PBE0-D3(BJ)//ωB97X-D3(BJ) (ωB97X-V for some structures) run on gas-phase ReCl5···SiH2I2 adduct formed prior to ligand exchange to ReCl4I and SiH2ClI, triplet (remark: not checked against measurements; strong spin-orbit coupling is left out) finished: enthalpy at 298 K relative to the separated reactants = -18.9 kJ/mol